{"compound": "amorphous InGaZnO4", "system": "Zn atom (neighbours O at 1.95, 1.98, 2.07 and 2.11 Å; H at 1.69 Å; nearest metal Zn at 2.72 Å; 1.69 Å from the defect) at interstitial H (charge 0; as H on metal; nearest metals Zn at 1.7 Å, Ga at 2.2 Å, Zn at 2.8 Å, Ga at 2.8 Å and Ga at 3.0 Å)", "method": "DFT-r2SCAN", "remark": "a learned potential made the glass; the isotropic part lacks core polarization; this form is never the stable one in HSE06", "A_iso(⁶⁷Zn) [MHz]": -61.4, "⁶⁷Zn hyperfine coupling Axx (smallest-magnitude principal value) [MHz]": -45.4, "intermediate-magnitude principal value of the ⁶⁷Zn hyperfine tensor [MHz]": -57.4, "⁶⁷Zn hyperfine principal value (largest in magnitude) [MHz]": -81.3}
{"compound": "amorphous Ga-Zn-O with Ga:Zn = 1:5", "system": "Zn atom (neighbours O at 1.93, 1.97, 2.03 and 2.08 Å; nearest metal Zn at 2.86 Å; 4.25 Å from the defect) at an O vacancy (charge +1; the missing O was bonded to 2 Ga and 1 Zn; nearest metals Ga at 1.6 Å, Ga at 1.9 Å, Zn at 2.2 Å, Zn at 3.0 Å and Zn at 3.4 Å)", "method": "DFT-r2SCAN", "remark": "not checked against measurements; a learned potential made the glass; the structure isn't a minimum in HSE06; the isotropic part lacks core polarization; this form is never the stable one in HSE06", "A_iso(⁶⁷Zn) [MHz]": 6.7, "⁶⁷Zn hyperfine coupling Axx (smallest-magnitude principal value) [MHz]": 6.1, "intermediate-magnitude principal value of the ⁶⁷Zn hyperfine tensor [MHz]": 6.2, "⁶⁷Zn hyperfine principal value (largest in magnitude) [MHz]": 7.8}
{"compound": "amorphous In-Zn-O with In:Zn = 1:5", "system": "Zn atom (neighbours O at 1.88, 1.93 and 1.95 Å; H at 1.74 Å; nearest metal Zn at 2.92 Å; 1.74 Å from the defect) at interstitial H (charge 0; as H on metal; nearest metals Zn at 1.7 Å, Zn at 1.7 Å, Zn at 2.4 Å, Zn at 2.5 Å and Zn at 2.9 Å)", "method": "LAK on r²SCAN geometries", "remark": "a learned potential made the glass; the structure isn't a minimum in HSE06; the isotropic part lacks core polarization; this form is never the stable one in HSE06", "A_iso(⁶⁷Zn) [MHz]": -35.2, "⁶⁷Zn hyperfine coupling Axx (smallest-magnitude principal value) [MHz]": -19.1, "intermediate-magnitude principal value of the ⁶⁷Zn hyperfine tensor [MHz]": -39.7, "⁶⁷Zn hyperfine principal value (largest in magnitude) [MHz]": -46.9}
{"compound": "amorphous Ga-Zn-O with Ga:Zn = 1:1", "system": "Zn atom (neighbours O at 1.92, 1.94 and 2.04 Å; H at 1.84 Å; nearest metal Ga at 2.89 Å; 1.84 Å from the defect) at an O vacancy holding one H (charge 0; as H on metal; the missing O was bonded to 2 Ga and 2 Zn; nearest metals Ga at 1.6 Å, Ga at 1.7 Å, Zn at 2.1 Å, Zn at 2.4 Å and Zn at 2.9 Å)", "method": "DFT-r2SCAN", "remark": "not checked against measurements; a learned potential made the glass; the isotropic part lacks core polarization; this form is never the stable one in HSE06", "A_iso(⁶⁷Zn) [MHz]": 37.2, "⁶⁷Zn hyperfine coupling Axx (smallest-magnitude principal value) [MHz]": 33.5, "intermediate-magnitude principal value of the ⁶⁷Zn hyperfine tensor [MHz]": 34.5, "⁶⁷Zn hyperfine principal value (largest in magnitude) [MHz]": 43.7}